Computed values

We ran r²SCAN on La$_4$YSn$_3$ (I4/mcm) and found that its hydrostatic bulk modulus is 47.3 GPa.

When C$_6$H$_{10}$INO$_2$ (P$\bar{1}$) is calculated with r2SCAN+rVV10, the quadrupole coupling size (I) is 1604 MHz and the highest NQR line (I) is 481 MHz.

When La$_4$Ru$_3$ (C2/m) is calculated with r²SCAN, the elastic constant (C11) is 99.6 GPa, the elastic constant (C12) is 54.6 GPa, the elastic constant (C13) is 47.8 GPa, the elastic constant (C22) is 69.3 GPa, the elastic constant (C23) is 49.8 GPa and the elastic constant (C33) is 88.6 GPa.

When Fe$_5$Pd$_5$Pt$_2$ (C2/m) is calculated with r²SCAN, the site moments (Pt) is 0.40 μB.

When Hf$_4$Co$_2$In$_5$ (P2/m) is calculated with r²SCAN, the volume is 20 Å³ per atom.

We ran r²SCAN on CaY$_2$Al$_2$ (P4/mbm) and found that its field gradient Vzz (Ca) is 3.01 ×10²¹ V/m², its field gradient's asymmetry (Ca) is 0.00, its quadrupole coupling size (Ca) is 2.97 MHz, its highest NQR line (Ca) is 0.636 MHz, its field gradient Vzz (Y) is 6.95 ×10²¹ V/m² and its field gradient's asymmetry (Y) is 0.28.

We ran r2SCAN+rVV10 on Rb$_2$KAg$_3$As$_2$ (R$\bar{3}$m) and found that its electrons per atom (filled shells, Rb 4p) is 6.0, its band centre from the valence band top (filled shells, Rb 4p) is -11.35 eV, its electrons per atom (filled shells, K 3p) is 6.0, its band centre from the valence band top (filled shells, K 3p) is -14.91 eV, its electrons per atom (filled shells, Ag 4d) is 9.8 and its band centre from the valence band top (filled shells, Ag 4d) is -3.88 eV.

We ran r²SCAN on RhPt$_4$ (R$\bar{3}$m) and found that its magnetic moment is 0.0 μB per atom.